formula	symmetry	case	theory	remark	result
single W adatom on bare hexagonal La2O3(0001)	-	unreacted with the surface	rev-vdW-DF2	the same calculation in r2SCAN+rVV10 missed its lab check	energy released on adsorbing a free atom from vacuum (positive if exothermic) 2.88 eV
monoclinic hafnium oxide	-	aluminum-tungsten pair (Al_Hf–W_Hf), charge +1, atom: Al with 6 O at 1.85 to 2.16 Å, part of the defect	r2SCAN ΔSCF	such values missed their lab check, which had only other elements	Al 2p core-level binding energy shift relative to substitutional Al on the Hf site in charge state -1 0.28 eV; initial-state Al 2p binding-energy shift with respect to the Al_Hf defect with charge -1 0.28 eV; core-hole screening contribution to the Al 2p binding-energy shift with respect to substitutional Al_Hf with charge -1 0.00 eV
product complex of the gas-phase protolysis Ni(EtCp)2 + HCl → Ni(EtCp)Cl + EtCpH	-	triplet; EtCpH: 1-ethylcyclopentadiene	PW6B95-D3(BJ)//ωB97X-D3(BJ)	not checked against measurements	ΔH_298 with respect to the isolated reactants -29.0 kJ/mol
Si-C bond cleavage of the SiF₃-CH₂OH cluster by the HF₂⁻ anion in aqueous solution (pristine or plasma-exposed low-k film model)	-	3 further explicit waters, etchant at 1 mol/L, associative path	ωB97M-V/C-PCM//B3LYP-D4	this method missed its lab check	maximum Gibbs energy rise from the reactants or any minimum to a later transition state at 25 °C 106.9 kJ/mol; log10(k_Eyring/s⁻¹) per bond at 25 °C with 1 mol/L etchant -5.9
dissociation of adsorbed SiHI₂ into adsorbed SiI₂ and H on the N-covered, Si-terminated Mo₃Si(110) surface (14.8 N nm⁻²)	-	1.35 nm² cell	harmonic transition-state theory on RPBE//rev-vdW-DF2	the surface itself rearranges; the layer rearranges into a lower form than its reference; the layer has a lower arrangement that the search missed; counts from the reactant's rearranged layer; the top may be too high, as its layer is in a higher form than the reactant's; may include a further rebuilding of the surface; the products may have a lower form, or attract	log10 of the reverse reaction rate per site in s⁻¹ at unit coverages and 300 °C 13.1
rutile titanium dioxide	-	chromium-on-titanium substitution (Cr_Ti), charge +1, spin 1/2, about C1 symmetry, nucleus: O with 1 Cr at 1.84 Å and 2 Ti at 2.01 to 2.06 Å, 1.84 Å from the atom with the most spin	HSE06	-	net p-electron spin within the atom's projector augmented-wave sphere -0.015 electrons
Ru2Al3	I4/mmm	Br migration by the interstitial mechanism, in the fastest direction, within the (001) plane, under 1 bar each of HBr and H2, as if the solution stayed dilute and no compound formed	RPBE + harmonic transition-state theory on rescaled r2SCAN geometries and vibrations	not checked against measurements; the small cell strains the interstitial, raising its energy; the small cell strains the saddle, raising its energy; reaching this path from the most stable site may cost more	log₁₀ of the permeability Φ (atoms m⁻¹ s⁻¹) at 100 °C -99.7; log₁₀ of the permeability Φ (atoms m⁻¹ s⁻¹) at 400 °C -47.8; log₁₀ of the permeability Φ (atoms m⁻¹ s⁻¹) at 800 °C -23.7
subsurface hydrogen occupying an interstitial position in Ru(101̄1)	-	the most weakly bound atom of an adsorbed layer of 15.1 H atoms/nm² (10 per cell), with the others left on the surface, most stable site up to 2.15 Å deep	r2SCAN+rVV10 on rescaled rev-vdW-DF2 geometries	the same calculation in rev-vdW-DF2 missed its lab check on pure metals	relative energy (on-surface hydrogen taken as zero) 0.88 eV